First-principles data

Rh₂Se₃O₉ (space group P6₃/m) / r²SCAN / stiffness coefficient c11 55.6 GPa / stiffness coefficient c12 25.7 GPa / stiffness coefficient c13 27.1 GPa / stiffness coefficient c33 114 GPa / stiffness coefficient c44 30.5 GPa